| Formula | System | Functional | Remark | Result |
|---|---|---|---|---|
| clean W(110) | (cyclopentadienyl)tris(dimethylamido)hafnium adsorbed on a full inhibitor layer of butanoic acid (bound by nPrCOOH → C4H7O* + O* + ½ H2; 4.0 per nm²), less one molecule per cell,, 1.48 nm² cell, gas at 10 Pa | transition-state theory on r²SCAN+rVV10 | not checked against measurements; with estimated vibrations | log10(θ) at adsorption-desorption equilibrium for the intact molecule, 250 °C, reactions ignored -2.0 |
| a-Si₃N₄ with 4.3 NH₂/nm² and 4.3 NH/nm² | MoO2Cl2 adsorbed on a full inhibitor layer of benzotriazole (bound by benzotriazole + NH2* → C6H4N3* + NH3; 3.4 per nm²), 1.16 nm² cell, gas at 10 Pa | transition-state theory on optB88-vdW//r²SCAN+rVV10 | not checked against measurements; one patch of a glass that a learned potential made; the slab has a lower form; with estimated vibrations | log10(θ) at adsorption-desorption equilibrium for the intact molecule, 400 °C, reactions ignored -7.1 |
| amorphous SiO2 with 4.1 OH per nm² | Hf(NO3)4 adsorbed on a full inhibitor layer of (dimethylamino)trimethylsilane (bound by SiMe3(NMe2) + H* → SiC3H9* + C2H7N; 2.8 per nm²), less one molecule per cell,, 1.45 nm² cell, gas at 10 Pa | transition-state theory on r²SCAN+rVV10 | not checked against measurements; one patch of a glass that a learned potential made; the slab has a lower form; with estimated vibrations | log10(θ) at adsorption-desorption equilibrium for the intact molecule, 250 °C, reactions ignored -6.4 |
| bare amorphous HfO2 | MoOCl4 adsorbed, 1.19 nm² cell, gas at 10 Pa | transition-state theory on HSE06-D3(BJ)//r²SCAN+rVV10 | not checked against measurements; one patch of a glass that a learned potential made; the adsorbed molecule has a nearly broken bond | log10(θ) at adsorption-desorption equilibrium for the intact molecule, 250 °C, reactions ignored 0.0 |
| bare Cu(111) | RuO4 adsorbed on a full inhibitor layer of acetic acid (bound by AcOH → C2H3O2* + ½ H2; 6.7 per nm²), 1.48 nm² cell, gas at 10 Pa | transition-state theory on r²SCAN+rVV10 | not checked against measurements; the adsorbed precursor is ionized, so this holds only at about one per cell; with estimated vibrations | log10(θ) at adsorption-desorption equilibrium for the intact molecule, 250 °C, reactions ignored -3.5 |
| clean Ru(0001) | methoxo(methyl)bis(methylcyclopentadienyl)hafnium adsorbed on a full inhibitor layer of ethanol (bound by EtOH → C2H5O* + ½ H2; 5.7 per nm²), less one molecule per cell,, 1.57 nm² cell, gas at 10 Pa | transition-state theory on r²SCAN+rVV10 | not checked against measurements; with estimated vibrations | log10(θ) at adsorption-desorption equilibrium for the intact molecule, 250 °C, reactions ignored -9.0 |